| Crystal | Symmetry | Method | Result |
|---|---|---|---|
| Pu2H2I3Br | P3m1 | r2SCAN+rVV10 | bromine electric field gradient (Vzz) 3.66 ×10²¹ V/m²; η of the EFG at Br 0.17; magnitude of e²qQ/h at the Br site 27.3 MHz; highest nuclear quadrupole resonance frequency of bromine 13.7 MHz |
| YNi6Zn6 | Immm | DFT (r2SCAN) | yttrium electric field gradient (Vzz) 1.28 ×10²¹ V/m²; η of the EFG at Y 0.22 |
| VO(PO4) | P4/n | r2SCAN+rVV10 | vanadium electric field gradient (Vzz) 2.63 ×10²¹ V/m²; η of the EFG at V 0.00; magnitude of e²qQ/h at the V site 3.31 MHz; highest nuclear quadrupole resonance frequency of vanadium 0.710 MHz; phosphorus electric field gradient (Vzz) 1.74 ×10²¹ V/m²; η of the EFG at P 0.00 |
| BiAu10Sr | Pmmm | DFT (r2SCAN) | strontium electric field gradient (Vzz) 4.88 ×10²¹ V/m²; η of the EFG at Sr 0.09; magnitude of e²qQ/h at the Sr site 36.0 MHz; highest nuclear quadrupole resonance frequency of strontium 5.99 MHz; bismuth electric field gradient (Vzz) -22.6 ×10²¹ V/m²; η of the EFG at Bi 0.01 |